Computed values

Calculations on palladium thiophosphate (P-3m1) with PET-OMAD-S (machine-learned potential) (remark: doubtful: it includes the strain energy of another functional's geometry) yield a heat of formation of -0.3 eV/atom.
Calculations on Y2O3 (Pbcn) with LDA (remark: doubtful: it includes the strain energy of another functional's geometry) yield a heat of formation of -3.9 eV/atom. In the lab, Y2O3 (Ia-3) shows a formation enthalpy of -1905.3 kJ/mol (298 K).
Calculations on the Pt-Cu-Al compound PtCuAl2 (P4/mmm) with PBE (remark: doubtful: it includes the strain energy of another functional's geometry) yield a heat of formation of -0.6 eV/atom.
With MACE-MPA-0 (machine-learned potential), we obtain for Cr2TiS4 (chromium titanium sulfide) (C2/m) a heat of formation of -0.9 eV/atom.
With PBE, we obtain for MoFeP (molybdenum iron phosphide) (Pnma) (remark: doubtful: it includes the strain energy of another functional's geometry) a heat of formation of -0.6 eV/atom.
With vdW-DF, we obtain for In3GaAlPAs4 (Cm) (remark: doubtful: it includes the strain energy of another functional's geometry) a heat of formation of -0.3 eV/atom.
With PET-OMat-S (machine-learned potential), we obtain for Ti2BC (P21/m) a heat of formation of -0.8 eV/atom.
Calculations on PdPt3S4 (palladium platinum sulfide) (Fmmm) with MACE-MPA-0 (machine-learned potential) yield a heat of formation of -0.4 eV/atom.